First-principles data

* In (P6₃/mmc, No. 194), starting from the P63/mmc structure: DFT-r2SCAN energy relative to the I4/mmm phase 6.34 meV/atom
* BaO2 (Fm-3m): WC (remark: doubtful: it includes the strain energy of another functional's geometry) energy relative to the I4/mmm phase 863.8 meV/atom